compound, space group, case, method, remark, result
GaN, -, "Fe–B defect pair (Fe_Ga–B_Ga), ground-state structure at each charge state q", DD-r²SCAN, not checked against measurements, lowest eigenvalue of the elastic dipole tensor in charge state 0 (positive for lattice expansion) -16.1 eV; second-largest principal component of the elastic dipole tensor for charge state 0 (positive if the defect expands the lattice) -16.0 eV; largest principal value of the elastic dipole tensor in charge state 0 (positive for lattice expansion) -14.6 eV
Si, -, "Au–Al defect pair (Au_Si–Al_Si), charge 0, spin 1, about C3v symmetry, nucleus: Si with 3 Si at 2.34 to 2.37 Å and 1 Al at 2.43 Å, 4.05 Å from the atom with the most spin, mean of 3 alike", DD-PBE0 on HSE06 geometries, the ground state is unsure; the isotropic part lacks core polarization, A_iso(²⁹Si) -7.61 MHz; axial component b of the ²⁹Si hyperfine tensor (A∥ = a + 2b) -2.53 MHz
Aurivillius-phase Bi2O9SrTa2, "Cmc21, no. 36", Al at the Sr position (Al_Sr), r²SCAN with HSE06 band edges, a further charge may be stable; this method missed its lab check, highest stable charge state 1 e; minimum stable charge q_min 0.00 e
amorphous phase of In-Ga-Zn-O with 5:1:3 cation stoichiometry, -, "O atom (bonded to 2 In and 1 Ga; to 3 In and 1 Ga without the defect; 3.85 Å from the defect) at interstitial H (charge +1; as a hydroxyl; nearest metals In at 2.5 Å, Ga at 2.5 Å, Zn at 2.9 Å, In at 2.9 Å and In at 3.1 Å)", HSE06 on r²SCAN geometries, such values missed their lab check; a learned potential made the glass; includes a lasting rearrangement of the glass, C_Q(¹⁷O) 3.76 MHz
gaseous Ru(allyl)2(cod), -, "name: bis(allyl)(1,5-cyclooctadiene)ruthenium", G0W0@ωB97X-D3(BJ)//ωB97X-D3(BJ), not checked against measurements, "vertical ionization energy from occupied level 7 (counted from the HOMO, degenerate levels as one) 9.5 eV; vertical ionization energy from occupied level 8 (counted from the HOMO, degenerate levels as one) 10.3 eV; vertical ionization energy from occupied level 9 (counted from the HOMO, degenerate levels as one) 11.0 eV; vertical ionization energy from occupied level 10 (counted from the HOMO, degenerate levels as one) 11.3 eV; vertical ionization energy from occupied level 11 (counted from the HOMO, degenerate levels as one) 12.0 eV; vertical ionization energy from occupied level 12 (counted from the HOMO, degenerate levels as one) 12.2 eV"
low-density amorphous SiO2 network, -, "reaction Si-O + H2 → Si-H + H-O of one molecule with one Si-O bond, in the pre-reactive complex for attack at Si in 4-fold O coordination, at a typical 1.62 Å bond to a leaving O that links 2 Si at an angle of 129°", r²SCAN+rVV10, the glass is a bond-switching model, d(Si–O) between the attacked and leaving atoms 1.62 Å; Si–H attack distance (target atom to the attacking atom of the molecule) 4.30 Å; internuclear distance r between the attacking and transferred H atoms of the molecule 0.75 Å; distance between the leaving O and the transferred H 3.21 Å
aqueous-phase [TeO(C2H5NO2)(OH)2], -, "seesaw, singlet, ligand bound by 1 carboxyl O, protonated at amine N; ligand, in any protonation state: glycinate", ωB97M-V/SMD//B3LYP-D4 with no outer waters, -, Te-O(carboxyl) bond order (Wiberg) 0.17; Te–O(oxo) WBI 1.06; smallest WBI between Te and coordinated OH⁻ 0.68; WBI_max(Te–OH) 0.70
the reaction CH3CH(CH3)OH* → CH3CH(CH3)O* + H* on Ir(111) precovered with 1.9 (MeCp) per nm², -, 1.61 nm² cell, RPBE//rev-vdW-DF2, "the reactant is unbound in this method, so this means little", Ea from the adsorbed reactant 1.01 eV
amorphous indium-gallium oxide (3:1 In:Ga), -, "O atom (bonded to 4 In; 3.57 Å from the defect) at an O vacancy holding one H (charge +1; as H on metal; the missing O was bonded to 4 In; nearest metals In at 2.2 Å, In at 2.4 Å, In at 2.6 Å, In at 2.7 Å and Ga at 2.9 Å)", LAK on r²SCAN geometries, such values missed their lab check; a learned potential made the glass, C_Q(¹⁷O) 2.64 MHz
F-covered amorphous Al2O3 (7.2 F atoms/nm²), -, "ligand transfer F* + HI → I* + HF, which hands I to a top Al atom (originally bonded to 2 O and 2 F), 1.11 nm² surface cell", RPBE//r²SCAN+rVV10, "r2SCAN+rVV10 missed its lab check on barriers; a lower path may exist; one patch of a glass that a learned potential made; the barrier may be largely the molecule's release from another site; the surface is metastable, as it has a lower form", "reaction barrier with respect to the adsorbed reactant 0.72 eV; energy of the transition state relative to the isolated reactants 0.57 eV; ETS − E_products(ads) 0.17 eV; overall energy barrier, desorption included (largest energy rise from any state to any later state) 0.72 eV"
amorphous gallium-zinc oxide (2:1 Ga:Zn), -, "Ga atom (bonded to 4 O; 3.67 Å from the defect) at an O vacancy holding two H (charge +2; as one H on metal and a hydroxyl; the missing O was bonded to 2 Ga and 1 Zn; nearest metals Zn at 1.7 Å, Ga at 1.8 Å, Ga at 3.1 Å, Ga at 3.3 Å and Ga at 3.3 Å)", r2SCAN, such values missed their lab check; a learned potential made the glass; includes a lasting rearrangement of the glass, NQCC C_Q for Ga-71 -15.6 MHz; asymmetry parameter of the nuclear quadrupole interaction 0.79
fivefold site on the (01-12) surface of GaF3, -, "reaction Ga(PEt3)* + 3 F* → Ga vacancy + GaF3(PEt3)(g) at a top Ga atom (originally bonded to 5 F), 2.01 nm² surface cell", rev-vdW-DF2//r²SCAN+rVV10, not checked against measurements; a state may be metastable, etch product desorption energy 4.24 eV
amorphous In-Ga-Zn oxide (In:Ga:Zn = 3:1:1), -, "O atom (bonded to 1 In and 3 Zn; 3.74 Å from the defect) at interstitial H (charge -1; as a hydroxyl; nearest metals In at 2.3 Å, Zn at 2.3 Å, Zn at 2.6 Å, In at 2.7 Å and In at 2.8 Å)", HSE06 on r²SCAN geometries, "such values missed their lab check; a learned potential made the glass; it may ionize in a larger cell; metals trap two of the electrons, and in HSE06 such forms are almost never as stable as charge +1", C_Q(¹⁷O) 1.66 MHz
Ge(110) whose top-layer Ge atoms each carry one F, -, "etch step Cl2(g) → Cl (on its neighbour Ge) + Cl (on the site's own Ge), with the surface's Ge-Ge (the named bond) parted (the first reaction of Cl2 near the Ge-Ge chain bond of (*Ge)(*GeF)GeF2; once the site has reacted with 1 F2), 1.36 nm² surface cell", ωB97M-V//r²SCAN+rVV10, not checked against measurements, energy of adsorption before the reaction step (negative if bound) -0.34 eV; ΔE from the separated reactants to the product -2.61 eV
gaseous SnF(OH), -, name: fluoro(hydroxo)tin, binary-encounter-Bethe (BEB) theory on G0W0 levels//ωB97X-D3(BJ), not checked against measurements, E(σ_max) for electron-impact ionization 84 eV
(111)-oriented SrF2 surface, -, "reaction Sr(HCOO)2* → Sr vacancy + Sr(HCOO)2(g) at a top Sr atom (originally bonded to 7 F), 1.29 nm² surface cell", ωB97M-V//r²SCAN+rVV10, not checked against measurements, etch product desorption energy 5.73 eV